Calculated properties

r²SCAN gives La on Hf's site next to interstitial F in monoclinic HfO2 in P21/c (charge -2) (remark: such values missed their lab check, which had only other elements; the frozen core may make Hf's shifts 10 to 20% too large) an initial-state Hf 4f binding-energy shift from the perfect crystal (one atom 2.8 Å from the defect's centre) of -0.36 eV and an initial-state Hf 4f binding-energy shift from the perfect crystal (one atom 3.2 Å from the defect's centre) of -0.21 eV.